First-principles data

formula  case  theory  remark  result
splitting of chemisorbed CH2NH into adsorbed CH2N and a hydrogen adatom on Si-terminated TaSi2(10-12)  -  optB88-vdW//rev-vdW-DF2  not checked against measurements; the surface itself rearranges  reaction energy relative to isolated adsorbed species, without coadsorbate interactions -0.20 eV
amorphous Al2O3 with 7.2 OH per nm²  reaction BuPO3H2 → O2P(OH)Bu* + H* (by O-H scission; BuPO3H2 = butylphosphonic acid), 1.11 nm² cell  ωB97M-V//r2SCAN+rVV10  not checked against measurements; one patch of a glass that a learned potential made; other bonds change too; the slab has a lower form  ΔE, separated reactants → adsorbed products, annealed surface -2.31 eV
surface reaction TiF4* + AlI3* ⟶ AlFI3* + TiF3* on the Al-terminated Al3Ti(110) slab  -  rev-vdW-DF2  this method puts whole depositions too far uphill  reaction energy relative to isolated adsorbed species, without coadsorbate interactions 1.35 eV
Ir(CH2CHCH2)(CO)2(ads) → Ir(CH2CHCH2)(CO)(ads) + CO(ads) on mixed-terminated (Al/Ir) IrAl(110)  -  rev-vdW-DF2  this method puts whole depositions too far uphill  reaction energy relative to isolated adsorbed species, without coadsorbate interactions -0.48 eV
GaN(0001), with three Cl for every four top Ga atoms  etch step *GaCl2 + *N + HF(g) + HF(g) → *GaCl2-F + *N-H + HF(g) (HF splitting its H-F bond over GaCl2 and N, with a second HF as the proton's relay), surface area of 1.05 nm² per cell  HSE06-D3(BJ)//r2SCAN+rVV10  not checked against measurements; other bonds change too; the polar slab has an unscreened field  ΔE_rxn (separated reactants → separated products, most favourable site found) 0.57 eV
the reaction Al(CH3)2* + TiBr4* → Al(CH3)2Br* + TiBr3* on Al-terminated γ-TiAl(110)  -  optB88-vdW//rev-vdW-DF2  this method puts whole depositions too far uphill  reaction energy relative to isolated adsorbed species, without coadsorbate interactions -0.03 eV
Mo(110) with a terrace Cl coverage of 3.6 nm⁻²  etch step *MoOCl2 + *Cl → MoOCl3(g) (the Mo is an adatom, and takes Cl from the terrace), surface area of 1.12 nm² per cell  rev-vdW-DF2//r2SCAN+rVV10  not checked against measurements; the open-shell product is less sure  ΔE to the separated products 5.64 eV
amorphous Si3N4 surface with 4.3 NH2 nm⁻² and 4.3 NH nm⁻²  reaction N-H* + MoCp2H2 → N-MoH(C5H5)2* + H2 (MoCp2H2 = bis(cyclopentadienyl)dihydridomolybdenum), A = 1.16 nm² per cell  HSE06-D3(BJ)//r2SCAN+rVV10  not checked against measurements; its edge-sharing tetrahedra may be unusually reactive; one patch of a glass that a learned potential made; the slab has a lower form  energy of the adsorbed products relative to the separated reactants -0.02 eV; energy of the separated products relative to the separated reactants 0.12 eV; net reaction energy with reactants and products at infinite separation and the surface annealed -0.06 eV; desorption energy E_des of the gas-phase product 0.14 eV
Co(0001) with a terrace Cl coverage of 7.1 nm⁻²  etch step *CoCl2 + *Cl → CoCl3(g) (the Co is an adatom, and takes Cl from the terrace), surface area of 0.84 nm² per cell  rev-vdW-DF2//r2SCAN+rVV10  not checked against measurements; the open-shell product is less sure  ΔE to the separated products 1.64 eV; desorption energy of the product molecule 1.64 eV; desorption energy of the gaseous product from its lowest adsorbed form found 2.31 eV
CHC(a) → CH(a) + C(a), Al3Ta(110), Al termination  -  r2SCAN+rVV10//rev-vdW-DF2  not checked against measurements  reaction energy relative to isolated adsorbed species, without coadsorbate interactions 0.86 eV
reaction Ru(C6H6)(tmm)* → Ru(cyclo[CCHCHCHCHCH])(tmm)* + H* on Ru(0001)  tmm: trimethylenemethane  optB88-vdW//rev-vdW-DF2  this method puts whole depositions too far uphill  reaction energy relative to isolated adsorbed species, without coadsorbate interactions -2.86 eV
splitting of chemisorbed HCO into adsorbed CH and an oxygen adatom on Al-terminated RuAl(100)  -  r2SCAN+rVV10//rev-vdW-DF2  not checked against measurements  reaction energy relative to isolated adsorbed species, without coadsorbate interactions -0.54 eV